Calculated properties

SnGe₂Si (space group I4̄2d), Pᵢ defect by the study of a defect (r2SCAN, against HSE06's band edges) => defect's formation energy in mid-gap, under the growth that favours it 3.08 eV, interstitial's formation energy in mid-gap, from its element 2.72 eV
hexagonal zinc metatitanate, Na_Zn defect by the study of a defect (r2SCAN, against HSE06's band edges) => defect's formation energy in mid-gap, under the growth that favours it 0.26 eV
Ga₇AlAs₈ (space group F4̄3m), Co_Al defect by the study of a defect (r2SCAN, against HSE06's band edges) => defect's formation energy in mid-gap, under the growth that favours it 0.86 eV, defect's formation energy in mid-gap on its cheapest site, under the growth that favours it 0.86 eV
BaSrO₂ (space group R3̄m), Fᵢ defect by the study of a defect (r2SCAN, against HSE06's band edges, with one trapped carrier's self-interaction removed) => defect's formation energy in mid-gap, under the growth that favours it 1.53 eV, interstitial's formation energy in mid-gap, from its element -2.54 eV
Ag2In2Te3Se (space group C2), interstitial Br by the study of a defect (r2SCAN+rVV10, against HSE06's band edges) => defect's formation energy in mid-gap, under the growth that favours it 1.79 eV, interstitial's formation energy in mid-gap, from its element 0.71 eV
Ti₃SnO₈ (space group Immm), Fe_Sn defect by the study of a defect (r2SCAN, against HSE06's band edges) => defect's formation energy in mid-gap, under the growth that favours it 0.30 eV, defect's formation energy in mid-gap on its cheapest site, under the growth that favours it 0.30 eV
tetragonal barium peroxide, K_Ba defect by the study of a defect (r2SCAN, against HSE06's band edges, with one trapped carrier's self-interaction removed) => defect's formation energy in mid-gap, under the growth that favours it -0.38 eV
NiAs-type MgTe (space group P63/mmc), Na on Mg's site by the study of a defect (r2SCAN+rVV10, against HSE06's band edges) => defect's formation energy in mid-gap, under the growth that favours it 0.09 eV
Er₂ZnS₄ (space group Pnma), Si_S defect by the study of a defect (r2SCAN, against HSE06's band edges) => defect's formation energy in mid-gap, under the growth that favours it 3.26 eV, defect's formation energy in mid-gap on its cheapest site, under the growth that favours it 3.26 eV
Mg₈ZnN₆ (space group P6₃/mcm), Tl_Zn defect by the study of a defect (r2SCAN, against HSE06's band edges) => defect's formation energy in mid-gap, under the growth that favours it 2.32 eV
Ga4GeSb2Se (space group I-42m), interstitial H by the study of a defect (r2SCAN, against HSE06's band edges) => defect's formation energy in mid-gap, under the growth that favours it 1.40 eV
Ag₂ZnIn₂S₅ (space group Cm), Hᵢ defect by the study of a defect (r2SCAN, against HSE06's band edges) => defect's formation energy in mid-gap, under the growth that favours it 0.93 eV
La3Cu3Bi4 (space group I-43d), interstitial Fe by the study of a defect (r2SCAN+rVV10, against HSE06's band edges) => defect's formation energy in mid-gap, under the growth that favours it 2.81 eV, interstitial's formation energy in mid-gap, from its element 2.81 eV
Sc₃Ga₅O₁₂ (space group Ia3̄d), Auᵢ defect by the study of a defect (r2SCAN, against HSE06's band edges) => defect's formation energy in mid-gap, under the growth that favours it 5.62 eV, mid-gap cost of interstitial Au from its element 5.62 eV
corundum-type Mg4Ta2O9 (space group P-3c1), interstitial Li by the study of a defect (r2SCAN, against HSE06's band edges, with one trapped carrier's self-interaction removed) => defect's formation energy in mid-gap, under the growth that favours it -0.55 eV, interstitial's formation energy in mid-gap, from its element -1.77 eV
Ba₃Al₂P₄ (space group Pnma), Hᵢ defect by the study of a defect (r2SCAN+rVV10, against HSE06's band edges) => defect's formation energy in mid-gap, under the growth that favours it 0.95 eV
MgCd₄Te₅ (space group I4̄m2), Sb_Te defect by the study of a defect (r2SCAN+rVV10, against HSE06's band edges, with one trapped carrier's self-interaction removed) => defect's formation energy in mid-gap, under the growth that favours it 0.60 eV
zinc cyanamide (ZnCN₂) (space group I4̄2d), Sᵢ defect by the study of a defect (r2SCAN, against HSE06's band edges) => defect's formation energy in mid-gap, under the growth that favours it 4.40 eV, interstitial's formation energy in mid-gap, from its element 2.43 eV
CuAu-ordered InGaP₂ (space group P4̄m2), Cu_Ga defect by the study of a defect (r2SCAN, against HSE06's band edges, with one trapped carrier's self-interaction removed) => defect's formation energy in mid-gap, under the growth that favours it 1.03 eV
Li5TaO5 (space group C2/m), Ge on Ta's site by the study of a defect (r2SCAN, against HSE06's band edges, with one trapped carrier's self-interaction removed) => defect's formation energy in mid-gap, under the growth that favours it 0.38 eV
HfTaN₃ (space group Pnma), Te_Hf defect by the study of a defect (r2SCAN, against HSE06's band edges) => defect's formation energy in mid-gap, under the growth that favours it 5.62 eV, defect's formation energy in mid-gap on its cheapest site, under the growth that favours it 5.62 eV
Bi₁₄WO₂₄ (space group P1), Ca_Bi defect by the study of a defect (r2SCAN, against HSE06's band edges) => defect's formation energy in mid-gap, under the growth that favours it 0.24 eV
chalcopyrite BeSnP₂, Cu_Sn defect by the study of a defect (r2SCAN, against HSE06's band edges, with one trapped carrier's self-interaction removed) => defect's formation energy in mid-gap, under the growth that favours it 2.04 eV
BaSr₂O₃ (space group P3̄m1), Cuᵢ defect by the study of a defect (r2SCAN, against HSE06's band edges) => defect's formation energy in mid-gap, under the growth that favours it 2.53 eV, interstitial's formation energy in mid-gap, from its element 2.53 eV